{"compound": "Hf₂C", "space_group": "Fd3̄m, no. 227", "system": "copper dissolved at low concentration", "method": "DFT-r2SCAN", "remark": "it replaces C", "solution energy E_sol at solute saturation [eV]": 3.20, "relaxation volume ΔV_rel [Å³ per solute atom]": 10.2}
{"compound": "Nb₄BaO₆", "space_group": "P4/mmm, no. 123", "system": "silicon dissolved at low concentration", "method": "DFT-r2SCAN", "remark": "it replaces Nb", "solution energy E_sol at solute saturation [eV]": 3.52, "relaxation volume ΔV_rel [Å³ per solute atom]": -1.4}
{"compound": "SrMg4Sn2", "space_group": "P42/mnm", "system": "dilute Cu solute", "method": "DFT-r2SCAN", "remark": "it replaces Mg", "solution energy E_sol at solute saturation [eV]": 0.95, "relaxation volume ΔV_rel [Å³ per solute atom]": -14.5}
{"compound": "Rh₈Ca₃B₆", "space_group": "Fmmm, no. 69", "system": "aluminum dissolved at low concentration", "method": "DFT-r2SCAN", "remark": "it replaces B", "solution energy E_sol at solute saturation [eV]": 1.09, "relaxation volume ΔV_rel [Å³ per solute atom]": 9.7}
{"compound": "CrB4", "space_group": "Pnnm", "system": "dilute Cu solute", "method": "DFT-r2SCAN", "remark": "it replaces Cr", "solution energy E_sol at solute saturation [eV]": 2.77, "relaxation volume ΔV_rel [Å³ per solute atom]": 1.5}
{"compound": "Sn₂Ni₄Ca", "space_group": "I4/mcm, no. 140", "system": "indium dissolved at low concentration", "method": "DFT-r2SCAN", "remark": "it replaces Sn", "solution energy E_sol at solute saturation [eV]": 0.18, "relaxation volume ΔV_rel [Å³ per solute atom]": 0.5}
{"compound": "V₈C₇", "space_group": "P4₃32, no. 212", "system": "tin dissolved at low concentration", "method": "DFT-r2SCAN", "remark": "it replaces V", "solution energy E_sol at solute saturation [eV]": 4.87, "relaxation volume ΔV_rel [Å³ per solute atom]": 6.3}
{"compound": "η-Sn₄Au", "space_group": "Ccce, no. 68", "system": "niobium dissolved at low concentration", "method": "DFT-r2SCAN", "remark": "it replaces Au", "solution energy E_sol at solute saturation [eV]": 0.86, "relaxation volume ΔV_rel [Å³ per solute atom]": -1.4, "impurity moment μ_imp [Bohr magnetons]": 0.3}
{"compound": "RuZrBa₂O₆", "space_group": "Fm3̄m, no. 225", "system": "cobalt dissolved at low concentration", "method": "DFT-r2SCAN", "remark": "it replaces Zr", "solution energy E_sol at solute saturation [eV]": -0.30, "relaxation volume ΔV_rel [Å³ per solute atom]": -6.4, "impurity moment μ_imp [Bohr magnetons]": 2.6}
{"compound": "Sn₃PdSr", "space_group": "I4mm, no. 107", "system": "selenium dissolved at low concentration", "method": "DFT-r2SCAN", "remark": "it replaces Sn", "solution energy E_sol at solute saturation [eV]": 2.15, "relaxation volume ΔV_rel [Å³ per solute atom]": -0.1}
{"compound": "rocksalt TaC", "system": "dilute O on the C site (O(C))", "method": "DFT-r2SCAN", "solution energy E_sol at solute saturation [eV]": 0.99, "relaxation volume ΔV_rel [Å³ per solute atom]": 1.1}
{"compound": "NiSi₂", "space_group": "Fm3̄m, no. 225", "system": "dilute B on the Si site (B(Si))", "method": "DFT-r2SCAN", "solution energy E_sol at solute saturation [eV]": 1.33, "relaxation volume ΔV_rel [Å³ per solute atom]": -8.5}
{"compound": "Pd₂CeSi₂", "space_group": "I4/mmm, no. 139", "system": "dilute B on the Si site (B(Si))", "method": "DFT-r2SCAN", "solution energy E_sol at solute saturation [eV]": 1.32, "relaxation volume ΔV_rel [Å³ per solute atom]": -9.8}
{"compound": "orthorhombic Cu2GeSe3", "space_group": "Imm2", "system": "dilute Fe solute", "method": "DFT-r2SCAN", "remark": "it replaces Ge", "solution energy E_sol at solute saturation [eV]": 0.21, "relaxation volume ΔV_rel [Å³ per solute atom]": -5.4, "impurity moment μ_imp [Bohr magnetons]": 3.5}
{"compound": "Au₂Ag", "space_group": "Immm, no. 71", "system": "tin dissolved at low concentration", "method": "DFT-r2SCAN", "remark": "it replaces Ag", "solution energy E_sol at solute saturation [eV]": 0.38, "relaxation volume ΔV_rel [Å³ per solute atom]": 5.3}
{"compound": "Y3Rh2Si3", "space_group": "Cmcm", "system": "dilute As solute", "method": "DFT-r2SCAN", "remark": "it replaces Si", "solution energy E_sol at solute saturation [eV]": 0.66, "relaxation volume ΔV_rel [Å³ per solute atom]": 0.4}